Q: What does r2SCAN+rVV10 give for BeInGaSe₄ (beryllium indium gallium selenide) (space group I4̄, tetragonal)?
A: The bulk modulus B is 47 GPa.

Q: What does phonons alone in r2SCAN, at 300 K give for InZr₂N MAX phase?
A: The electron MFP at room temperature (r²SCAN, incl. SOC correction if any) is 6.5 nm and the intrinsic (phonon-limited) resistivity ρe-ph at room temperature (r²SCAN plus SOC correction, if any) is 30.89 μΩ cm.

Q: What does DFT-r2SCAN give for intermetallic Sr₅Zn₆ (space group Cmmm, orthorhombic)?
A: The V/N is 30 Å³/atom.

Q: What does r2SCAN+DMFT at 600 K with a fixed double counting, paramagnetic, with an assumed rate for phonons give for DyRu₂B (dysprosium ruthenium boride) (space group Pnma, orthorhombic) (remark: with mostly assumed scattering)?
A: The electrical resistivity at 600 K from dynamical mean-field theory is 129 μΩ cm and the DMFT Seebeck coefficient at 600 K is -2 μV/K.

Task: estimate the DFT-r2SCAN result for MnNi4 (space group I4/m).
Answer: second-largest principal plasma energy ħω_p as a fraction of the largest 0.97, fraction of incident solar radiation absorbed by a flat surface 33 %, daylight transmittance at a film thickness of 10 nm 20 %, plasmonic quality factor −ε1/ε2 at 300 nm 0.394, R(300 nm) 48 % and reflectance contrast between polarisations at 300 nm 0 points

Q: What does r2SCAN+rVV10 give for ZnCu₂GeTeS₃ (space group P1, triclinic)?
A: The V/N is 20 Å³/atom.

Q: What does HSE06 with spin-orbit coupling give for BeHCl (space group Immm, orthorhombic)?
A: The Eg,dir − Eg (HSE06+SOC) is 0.00 eV and the HSE06 band gap reduction due to spin-orbit coupling is 0.00 eV.

Task: estimate the DFT-r2SCAN result for BeAg₂SiSe₄ (space group I4̄, tetragonal).
Answer: magnetic moment 0.0 μ_B/atom